According to r2SCAN, the (010) surface of LaO(O₂) (space group Cmcm) has a surface energy of 0.3 J/m^2.
According to r2SCAN, the (112) surface of Cu4FeS4 (space group I-42m) has a surface energy of 0.5 J/m^2.